crystal & space group & system & functional & bulk modulus [GPa] \\
\hline
ordered Y$_2$S$_{0.5}$Te$_{2.5}$ & C2/m, monoclinic & - & DFT-PBEsol & 35 \\
Au$_6$PtAg & I4/mmm, tetragonal & - & DFT-r2SCAN & 159 \\
In$_2$CuNi$_2$ & P3m1, trigonal & - & DFT-r2SCAN & 120 \\
Lu$_2$AsTe & P6$_3$/mmc, hexagonal & in the Sc$_2$AsTe lattice & DFT-r2SCAN & 114 \\
InGaN2 & Pmc21 & - & PET-OMAD-S (machine-learned potential) & 153 \\
TaCo3 & P63/mmc & - & SevenNet-0 (machine-learned potential) & 215 \\
AlFeMnMo & F$\bar{4}$3m, cubic & - & DFT-PBEsol & 250 \\
H4PbNCl3 & R3 & - & r²SCAN+rVV10 & 29 \\
TiWCSi & R3m & - & MACE-MPA-0 (machine-learned potential) & 187 \\
ZnPbTe2 & P4/mmm & - & DFT-PBEsol & 49 \\
PdPtCaGe$_2$ & I$\bar{4}$m2, tetragonal & - & PET-OMat-S (machine-learned potential) & 88 \\
Mg2PbCl6 & P-31m & - & DFT-r2SCAN & 39 \\
PdCo & Pmma, orthorhombic & P = 20 GPa & DFT-HSE06 & 233 \\
MgRaSbH & P3m1, trigonal & - & DFT-r2SCAN & 36 \\
Cd$_2$BeMgTe$_4$ & P3m1, trigonal & - & DFT-r2SCAN & 42 \\
Al$_2$Ga$_2$B$_3$N$_7$ & Imm2, orthorhombic & - & SevenNet-0 (machine-learned potential) & 254 \\